| crystal | theory | remark | result |
|---|---|---|---|
| osmium(0001)/yttrium oxyfluoride (0001) interface | r2SCAN+rVV10 | this method failed a lab check: a work of adhesion's change between two substrates | W_sep 0.57 J m⁻²; min(W_sep, 2γ_metal) 0.57 J m⁻²; equilibrium contact angle 148 ° |
| Sb(0001) on PtCoO2(01−12) (delafossite structure) | r2SCAN+rVV10 | this method failed its lab check | W_sep 0.87 J m⁻²; equilibrium contact angle 0 ° |
| Si₁₋ₓGeₓ (x = 0.78125)/Si₁₋ₓGeₓ (x = 0.46875) heterojunction, coherently strained to (001)-oriented Si | HSE06 with spin–orbit coupling | - | conduction band offset ΔE_c (positive if lower in Si₀.₂₁₈₇₅Ge₀.₇₈₁₂₅) -0.123 eV; valence band offset ΔE_v (positive if lower in Si₀.₅₃₁₂₅Ge₀.₄₆₈₇₅) 0.333 eV; theoretical bandgap of Si₀.₂₁₈₇₅Ge₀.₇₈₁₂₅ 0.590 eV; theoretical bandgap of Si₀.₅₃₁₂₅Ge₀.₄₆₈₇₅ 0.799 eV |
| silicon carbide (111)A (F4̄3m)/cubic boron phosphide (111)B, coincidence cell 4 | HSE06 hybrid DFT | not checked against measurements | valence band offset ΔE_v (positive if lower in BP) -1.18 eV; conduction band offset ΔE_c (positive if lower in BP) -0.91 eV |
| β-Ga₂O₃(001) covered by Ca₃Au | r2SCAN meta-GGA | - | interfacial energy -3.86 J m⁻² |
| orthorhombic lanthanum scandate (001)/cubic ruthenium aluminide (110) interface | r2SCAN+rVV10 | an idealized interface; this method failed its lab check | clamped-ion inverse interface capacitance -1.5 m²/F; additional equivalent oxide thickness (EOT) with clamped ions -0.5 Å |
| tetragonal lanthanum oxybromide (001)/fcc copper(100) interface | r2SCAN+rVV10 | an idealized interface; this method failed its lab check | clamped-ion inverse interface capacitance 0.0 m²/F; additional equivalent oxide thickness (EOT) with clamped ions 0.0 Å |
| silicon(111) covered by scandium monosilicide, with interfacial Hf | r2SCAN with HSE06 band edges | this method failed its lab check | n-type Schottky barrier height 0.42 eV; p-type Schottky barrier height 0.70 eV |
| silver(111)/yttrium orthoaluminate (100) interface | r2SCAN+rVV10 with HSE06 band edges | - | n-type Schottky barrier height 3.37 eV |
| chromium(110)/molybdenum trioxide (100) interface | r2SCAN+rVV10 | - | equilibrium interfacial distance d_0 1.21 Å |
| CdZnTe₂(001) covered by Ag₃In | r2SCAN meta-GGA | - | interfacial energy 0.46 J m⁻² |
| Pnma Co2Si(001) on Pbcn Rh2S3(010) | r2SCAN+rVV10 with HSE06 band edges | this method failed a lab check: a barrier's change between two metals on one substrate | n-type Schottky barrier height 0.59 eV; p-type Schottky barrier height 0.55 eV |